Calculated properties

Formula	Space group	Case	Method	Electronic density of states near the Fermi level (within about 0.4 eV) [states/eV per atom]
In₄LaRh₂Y	C2/m, no. 12	under 3 GPa	SCAN	0.456